## (001)-oriented tetragonal NbGaZn2Li4S8 surface (P-42m)
r²SCAN results
surface formation energy: 0.36 J/m2

## tetragonal Pb2Os2Hf3 (I4/mmm)
r²SCAN results
D_calc: 14.75 g/cm³
crystal binding energy relative to isolated atoms: 6.23 eV per atom
DOS(EF): 0.699 per eV per atom

## hexagonal Ni2MoWP4 (P-6m2)
r²SCAN results
incompressibility: 203 GPa

## triclinic Sn6Co3NiTe6 (P1)
r²SCAN results
enthalpy of formation: -0.21 eV per atom

## triclinic Mo5KSeS9 (P-1)
r²SCAN results
G: 18 GPa
Young's modulus: 47 GPa

## monoclinic Fe8Sr11BaO24 (C2/m)
r²SCAN results
highest magnetic moment on any atom: 3.57 Bohr magnetons
net magnetization: 0.00 T
lowest energy among non-FM spin configurations, referenced to FM: -257 meV per magnetic atom

## (110)-oriented tetragonal Al2ZnRh surface (P4/mmm)
r²SCAN results
surface formation energy: 0.94 J/m2

## orthorhombic Ta2Ti2Pb4O13 (C2221), elements: metals
HSE results
lowest E_f (antisite pair): 0.01 eV